Computed values

the reaction SiHF* → SiF* + H* on Mo(110) by RPBE//rev-vdW-DF2 → activation energy (Ea) relative to the adsorbed reactant state 0.13 eV
gas-phase reaction Si(CH3)3(OCH3) + B(OH)(OSiH3)2 → Si(CH3)3(OB(OSiH3)2) + CH3OH, second reactant: a molecular model of boron's hydroxyl; surface modeled: silica by transition-state theory with Eckart tunneling on PW6B95-D3(BJ)//ωB97X-D3(BJ) (remark: not checked against measurements) → log10 k_HPL at 100 °C (k in cm³/molecule/s) -31.8, log10 k_HPL at 200 °C (k in cm³/molecule/s) -28.6, log10 k_HPL at 300 °C (k in cm³/molecule/s) -26.5, log10 k_HPL at 400 °C (k in cm³/molecule/s) -25.0
cleavage of iodine from surface-bound SiH₃I, with SiH₃ and I both staying adsorbed, on NiSi₂(111) terminated by silicon by rev-vdW-DF2 → Si-I bond length in the transition state (breaking bond) 2.64 Å, modulus of the imaginary harmonic frequency of the transition structure on a rigid slab 139 1/cm, q_Bader(ads) at the TS -0.04 e, ZPE difference between transition state and initial state -0.03 eV
clean (110) surface of RuAl, Cl atom (in CH3AlCl; bonded to Al, and to Ru of the surface) of reacted AlMeCl2 (split into CH3AlCl (on Ru) and Cl (on Al and Ru)), θ = 1.00 nm⁻² by RPBE ΔSCF on r²SCAN+rVV10 geometries (remark: its lab check passed, but had no case like this; other products may be lower) → Cl 2p3/2 binding energy (referenced to the Fermi level, calibrated to one measured line) 198.71 eV
methylated amorphous SiO2 (a model of SiOCH), with 2.8 Si-CH3 and 1.4 OH per nm², carrying the product of O-H* + Mo(NtBu)2(NMe2)2 → O-Mo(NtBu)2(NMe2)* + HNMe2, reaction Mo(NtBu)2(NMe2)* + H2 → MoH(NtBu)(NHtBu)(NMe2)*, cell footprint 1.45 nm², gas pressure set to 10 Pa by transition-state theory on optB88-vdW//r²SCAN+rVV10 (remark: not checked against measurements; one patch of a glass that a learned potential made; the reference surface relaxed to a lower form; the slab may have a lower form; with estimated vibrations) → log10 of the rate constant from the adsorbed state in s⁻¹ at 250 °C -4.3
amorphous In-Zn oxide (In:Zn = 1:3), O atom (bonded to 2 In and 3 Zn at 2.06 to 2.23 Å), defect-free, quenched sample 2 by r²SCAN with semicore states (remark: such values missed their lab check; a learned potential made the glass) → ¹⁷O quadrupolar coupling constant C_Q -1.48 MHz
amorphous form of InGaZnO₄, In atom (bonded to 5 O; 3.68 Å from the defect) at an O vacancy holding one H (charge -1; as H on metal; the missing O was bonded to 3 In and 1 Ga; nearest metals In at 1.6 Å, In at 1.8 Å, In at 2.2 Å, Zn at 3.5 Å and Ga at 3.6 Å) by LAK on r²SCAN geometries (remark: such values missed their lab check, which had only other elements; a learned potential made the glass; metals trap two of the electrons, and in HSE06 such forms are almost never as stable as charge +1) → C_Q(¹¹⁵In) -120 MHz
gaseous Ru(PhEt)(chd), name: (1,3-cyclohexadiene)(ethylbenzene)ruthenium by r²SCAN-D4//ωB97X-D3(BJ) (remark: not checked against measurements) → IE_v 6.68 eV, adiabatic ionisation energy 6.10 eV
C in No. 227, Bi_C at the ISF on the (111) plane, net charge +1, measured from its energy on the bulk site by r²SCAN (VASP) (remark: not checked against measurements) → E_site at d = 0.3 Å from the fault center (hexagonal layer) -0.923 eV, E_site at d = 1.8 Å from the fault center (hexagonal layer) -0.476 eV, segregation energy in a cubic-stacked layer 2.3 Å from the fault centre -0.348 eV, segregation energy in a cubic-stacked layer 3.9 Å from the fault centre 0.095 eV, segregation energy in a cubic-stacked layer 10.1 Å from the fault centre -0.001 eV
gaseous Se(iPr)2, name: diisopropylselenium by r²SCAN-D4//ωB97X-D3(BJ) (remark: not checked against measurements) → adiabatic ionisation energy 7.73 eV
dimerized Si(100)-(2×1) with one terminal Si-F bond per dimer atom, etch step (*Si)2(*SiF)SiF + HF(g) → (*Si)2SiF2 + *SiHF (HF breaking the Si-Si dimer bond; doped with As; As in place of a subsurface Si, two bonds from the site), in-plane cell area of 1.18 nm² by r²SCAN+rVV10 (remark: a state is metallic, and so sensitive to the k-mesh; for very heavy doping, and the dopant's effect is uncertain by about 0.1 eV) → Δμ⊥ per cell (initial surface → adsorbed products, outward positive) 0.12 e Å
Ir(cyclo[C(CHCH3)CHCHCHCH])(cod) adsorbed on Si-terminated IrSi(011) (axes b < a < c), cod: 1,5-cyclooctadiene by rev-vdW-DF2 (remark: some starts fell apart, so it may be short-lived) → d_min(Ir–Si), adsorbate Ir to surface Si 2.40 Å, shortest bond between an Ir atom of the adsorbate and an Ir atom of the surface 2.89 Å, d_min(C–Si), adsorbate C to surface Si 1.92 Å, d_min(C–Ir), adsorbate C to surface Ir 2.19 Å, largest C-C bond length inside the adsorbate 1.55 Å, longest Ir–C bond in the adsorbed species 2.41 Å
gas-phase reaction Si(CH3)3(OC(CH3)(CHC(CH3)(O))) → Si(CH2)(CH3)(OC(CH3)(CHC(CH3)(O))) + CH4 by r²SCAN+rVV10//PBE0-D3(BJ) (remark: not checked against measurements) → enthalpy change for the reaction at 298 K 111.9 kJ/mol
polar orthorhombic (Pca21) ZrO2 with Sr on 6.25% of the cation sites and compensating vacancies on 3.12% of the O sites, (111) film at 0% biaxial strain, one quasi-random Zr30Sr2O62 cell, single domain, axis 1 the long one and 3 along the polarization as counted from fluorite by r2SCAN (remark: not checked against measurements) → e33 -1.36 C/m2, e31 -1.43 C/m2, e32 -2.09 C/m2, e15 -0.40 C/m2, e24 0.56 C/m2
water interstitial (H2O or 2 OH) in amorphous In-Ga-Zn oxide of atomic ratio In:Ga:Zn = 2:1:1, at a site beside a void where it rests at charge 0 as two hydroxyls, with O bonded to In at 2.15 Å, In at 2.18 Å, In at 2.45 Å, and O bonded to Zn at 1.95 Å, In at 2.11 Å by HISS (remark: a learned potential made the glass; not checked against measurements, and a related check on crystals missed; one site in one model) → energy of the hydroxyl pair with respect to the undissociated molecule -0.36 eV
gaseous SnCl3(OAc)⁺, doublet, rearranged, cation of: (acetato)trichlorotin by ωB97X-D3(BJ) → stockholder (Hirshfeld) charge on Sn 0.70 e, least positive Hirshfeld partial charge among the chlorine atoms -0.06 e, max. Hirshfeld charge on one Cl atom -0.03 e, Hirshfeld spin density on Sn 0.00, lowest Hirshfeld atomic spin density among the Cl atoms 0.00, highest chlorine atomic spin population (Hirshfeld) 0.01
gas-phase abstraction Pt(MeCp)(CH3)3 + H → Pt(cyclo[C(CH2)CHCHCHCH])(CH3)3 + H2 by ωB97M-V//ωB97X-D3(BJ) → Eckart κ(T) for the highest transition state at T = 100 °C 5, Eckart κ(T) for the highest transition state at T = 200 °C 2.6, Eckart κ(T) for the highest transition state at T = 300 °C 1.9, Eckart κ(T) for the highest transition state at T = 400 °C 1.6
reaction TiBr4* + H* → TiBr3* + HBr* on Si/Ti-terminated C54-TiSi2(131) (axes a < b < c) by r²SCAN+rVV10//rev-vdW-DF2 (remark: this method puts whole depositions too far uphill) → ΔE_rxn (species adsorbed separately) 1.31 eV
gas-phase EI fragmentation pathway TaCl₂I + e⁻ → TaCl₂ + I⁺ + 2e⁻ by PBE0-D3(BJ)//ωB97X-D3(BJ) (remark: not checked against measurements; includes a large, rough spin-orbit shift; a ground state's spin is unsure) → thermochemical threshold at 0 K 13.70 eV
OsSi in No. 221, point defect Os_{Si} by PBEsol → on-site magnetic moment of the Os point defect, component along the net moment of the supercell 0.68 Bohr magnetons
4H-CSi in No. 186, Si_{C}-Hᵢ associate, 4H polytype, charge 0, spin 1/2, on the hexagonal site of C, about Cs symmetry, nucleus: C with 4 Si at 1.87 to 1.89 Å, 3.61 Å from the atom with the most spin by r²SCAN on HSE06 geometries (remark: this charge is never the stable one) → net unpaired spin inside the atomic Voronoi polyhedron 0.044 electrons
gaseous [InMe2(SMe)]2 by PBE0-D3(BJ) → electric dipole moment 0.42 D, HOMO eigenvalue -6.83 eV, computed HOMO–LUMO gap 6.30 eV, ZPE 581.6 kJ/mol, S° at T = 298 K 639 J/(mol K), harmonic frequency of the strongest IR band 726 1/cm
Ga-doped rutile TiO₂ with 2 Ga replacing Ti and 1 O vacancy per 8 formula units, most stable configuration found, (110)-oriented film pseudomorphic on IrO₂, P1 symmetry by r²SCAN+rVV10 (remark: not checked against measurements; for one orientation of the dopants) → effective coordination number (ECoN) of Ti 5.4, maximum Ti displacement from the ideal position 0.35 Å, maximum O displacement from the ideal position 0.28 Å
gas-phase ion-pair formation e⁻ + Si(CH2Ph)Cl3 → Si(CH2Ph)Cl2⁺ (rearranged) + Cl⁻ + e⁻ by r²SCAN-D4//ωB97X-D3(BJ) (remark: not checked against measurements) → thermochemical threshold at 0 K 7.88 eV
first intermediate in the aqueous cleavage of the Al-O bond of Al(OH)2(H2O)-OSi(OH)3 (a cluster model of a silicate of Al) by oxalic acid, 3 further explicit waters, etchant at 1 mol/L, a path on which the metal first binds the new group; at this point: with the bond whole and a new group other than water on the metal by ωB97M-V/SMD//B3LYP-D4 → WBI of the Al–O bond to the leaving group 0.53, partial charge on the central Al from IAO population analysis 1.46 e, IAO charge on the leaving O -1.06 e
RhSi in No. 198, freestanding [110]-oriented nanowire, 1.07 nm in diameter,, 46 atoms/cell, cell formula Rh₂₃Si₂₃, 300 K, I ∥ wire axis by r2SCAN (remark: not checked against measurements) → ballistic electrical conductance for a chemical potential shift of -0.2 eV 0.723 G₀, ballistic electrical conductance for a chemical potential shift of -0.1 eV 1.34 G₀, ballistic electrical conductance for a chemical potential shift of +0.1 eV 1.42 G₀, ballistic electrical conductance for a chemical potential shift of +0.2 eV 1.07 G₀
aqueous-phase reaction Ge(SiH₃)₂(OH)-GeH₃ + OH⁻ (Ge–Ge cleavage, SiGe cluster model), 3 additional explicit H₂O, etchant at 1 mol L⁻¹, associative reaction path by PBE0-D3(BJ)/SMD//B3LYP-D4 (remark: this method missed its lab check) → Gibbs free energy of the reactant complex relative to the separated reactants at 25 °C 6.6 kJ/mol, first transition-state free energy with respect to infinitely separated reactants (germanium–oxygen bond formation and hydrogen transfer, 25 °C) 36.3 kJ/mol, free energy of intermediate 1 (adduct) at 25 °C with respect to the separated reactants 36.1 kJ/mol, G(TS2) − G(separated reactants) for the Ge–Ge bond-breaking step at 25 °C 93.1 kJ/mol, ΔG(separated reactants → Int2) at 25 °C, with the bond cleaved and a new substituent on the central atom 62.7 kJ/mol, G(TS3, H transfer) − G(isolated reactants) at 25 °C 83.3 kJ/mol
amorphous In-Ga-Zn oxide (In:Ga:Zn = 5:1:6), In atom (neighbours O at 2.13, 2.18, 2.19, 2.21 and 2.34 Å; H at 2.01 Å; nearest metal Zn at 3.12 Å; 2.01 Å from the defect) at an O vacancy holding two H (charge 0; as two H on metals; the missing O was bonded to 3 In; nearest metals In at 2.0 Å, In at 2.4 Å, In at 2.5 Å, In at 2.6 Å and In at 3.1 Å) by LAK ΔSCF on r²SCAN geometries (remark: not checked against measurements; a learned potential made the glass; includes a lasting rearrangement of the glass) → XPS chemical shift ΔEb of the In 3d level relative to its mean in the defect-free film -0.17 eV
the reaction NH3* → NH2* + H* on Ru(0001) precovered with 1.9 (EtCp) per nm², 1.59 nm² cell by harmonic transition-state theory on rev-vdW-DF2 (remark: this method missed its lab check on clean surfaces' barriers) → log10 k_fwd (s⁻¹) at 200 °C 3.5, log10 k_fwd (s⁻¹) at 300 °C 5.1, log10 k_fwd (s⁻¹) at 400 °C 6.3, log10 of the reverse rate constant in s⁻¹ at 300 °C, per site at unit coverages 1.7, log10(reaction probability per collision from the gas) at 300 °C, site blocking by the layer ignored -4.3
AgPt₅Si in No. 123, r²SCAN geometry by r²SCAN + spin-orbit coupling + Boltzmann transport with a constant mean free path (remark: not checked against measurements) → transverse orbital magnetoresistance ratio averaged over three axes for field times mean free path of 100 T nm 1.5 %, transverse orbital magnetoresistance ratio averaged over three axes for field times mean free path of 1000 T nm 42 %, longitudinal orbital magnetoresistance Δρ/ρ at Bℓ = 100 T nm, averaged over three axes 0.51 %, longitudinal orbital magnetoresistance Δρ/ρ at Bℓ = 1000 T nm, averaged over three axes 12 %
NTi in No. 225, (5 1̄ 1) surface plane, unreconstructed vicinal with (100) terraces, next-to-lowest-energy edge termination in PBEsol with chemical potentials halfway between their limits, least coordinated site 3-coordinate Ti, 0.5 N missing per repeat compared with bulk and terraces by r²SCAN+rVV10 on rescaled PBEsol geometries (remark: not checked against measurements; run without spin, though a magnetic state lies lower) → work function Φ 3.34 eV
model native oxide of Mo: a-MoO₃, 4.1 OH nm⁻², reaction [C6H6N]* + MoO2Cl2 → Cl* + [C6H6N]MoO2Cl at a full inhibitor layer of aniline (bound by aniline + OH* → C6H6N* + H2O; 2.7 per nm²), supercell area of 1.46 nm² by r²SCAN+rVV10 (remark: an unconfirmed saddle; one patch of a glass that a learned potential made) → Bader atomic charge of the N atom taking part in the reaction, at the transition state -1.22 e, Bader atomic charge of the Cl atom taking part in the reaction, at the transition state -0.60 e